First-principles data

Calculations on CuMg2AlSe4 (I-4) with HISS yield a theoretical HISS band gap of 3.29 eV and a theoretical difference between the lowest direct and fundamental band gaps (E_dir − E_g) in HISS of 0.00 eV. With linear response in r²SCAN, we obtain for Pt7In intermetallic (Fm-3m, No. 225) a total EPC strength of 0.46. With r²SCAN, we obtain for Ca3Rh4Ga4 intermetallic (I-43m, No. 217) a phonon-limited resistivity at 300 K along the most conductive direction (r2SCAN, with any spin-orbit correction) of 72.24 μΩ-cm. Calculations on Co3PtO6 (P2/m) with Meep, on r²SCAN with the gap of HSE06 yield an ER of the wire-grid polarizer (WGP) at 365 nm of 18.0 dB and a TM transmittance of the wire-grid polarizer at 365 nm of 72 %. With r²SCAN+DMFT at 600 K with no U on the anions, we obtain for Li4Nb2O5 (Cmmm) (double counting: following, bands: r2scan, kelvin: 600, wavelength: 633) a band gap in the paramagnetic state (DMFT optics) of 0.0 eV, a DMFT-calculated reflectivity R at λ = 633 nm of 57 %, an absorption coefficient at a wavelength of 633 nm from dynamical mean-field theory of 39.5 per μm, a conductivity spectral weight from 0 to 0.5 eV in DMFT, normalised to its band-theory value of 91 %, a fraction of incident solar energy absorbed by the flat metal surface in DMFT of 42 % and a T_vis of a 10 nm film from DMFT of 82.7 %. Calculations on rubidium gold sulfide (RbAuS2) (P4/mbm, No. 127) with r²SCAN+rVV10 yield a heat of formation of -0.70 eV/atom. Calculations on cadmium beryllium selenide (CdBeSe2) (I-42d, No. 122) with AMSET without the carriers' screening of phonons (r²SCAN's bands fitted to HSE06's, with spin-orbit coupling) yield a polar optical phonon (POP) fraction of intrinsic electron scattering at 900 K of 96 %, an n-type power factor anisotropy at 900 K (AMSET, best-axis peak over worst-axis value at the same doping) of 1.4, a (S²σ)_max along the best-performing axis (n-type, T = 900 K, AMSET) of 4.6 μW/(cm K²), a σ (AMSET, n_e = 10¹⁹ cm⁻³, T = 900 K) of 65 S/cm and an electron mobility at n = 10¹⁹ cm⁻³ and 900 K (AMSET) of 41 cm²/Vs. With r²SCAN, we obtain for ScAlCO (R-3m, No. 166) (temperature: 300) a phonon thermal conductivity along the c axis at 300 K from r2SCAN Boltzmann transport calculations of 16.21 W/m-K and a r2SCAN isotope effect P = (κ_pure − κ_nat)/κ_nat on the lattice thermal conductivity at 300 K of 0.1 %.